Calculated properties

## SrAgLaIn in P4mm
PBEsol results
(ρλ)_ab: 15.00 10⁻¹⁶ Ω m²
ρλ figure of merit for c-axis transport: 41.73 10⁻¹⁶ Ω m²
Poisson's ratio νH in the Hill approximation: 0.311
speed of sound (longitudinal, polycrystalline): 3.161 km/s
polycrystalline transverse sound velocity: 1.657 km/s
Debye temperature ΘD from the average sound velocity: 179.5 K

## Mg2Y2Au2AgZn in P-4m2
HSE06 results
density of electronic states g(E) within roughly 0.2 eV on either side of the Fermi level: 0.508 states/eV per atom

## PbSn4S5 in R-3m
LDA results
remark: without LO-TO splitting
maximum zone-center phonon frequency (no LO-TO splitting): 232 cm^-1

## Sc5Nb2O12 in C2/m, -0.5% biaxial strain in the (100) plane
PET-MAD-S 1.6 (machine-learned potential) results
atomic volume: 11.6 Å3/atom

## NbTiZnIn in P4mm, on the lattice of HfTiZnIn
PBEsol results
ρλ figure of merit for c-axis transport: 49.82 10⁻¹⁶ Ω m²

## NbWSiC3 in P3m1, +1.6% biaxial strain in the (10-10) plane
PBEsol results
atomic volume: 12.5 Å3/atom

## Y2CoPtB in P4/mmm
r2SCAN results
unit cell dimension a: 5.022 Å
lattice parameter c: 3.651 Å
ρ_calc: 7.983 g cm⁻³
⟨dNN⟩: 2.355 Å
distance from platinum to the closest atom in its first coordination shell: 3.104 Å
longest Pt–neighbour distance in the first coordination sphere: 3.104 Å

## ScZn3AlO6 in R3m
rigid-ion Morse (force field) results
softest optical mode frequency at q = 0 (negative if unstable): 67.77 cm^-1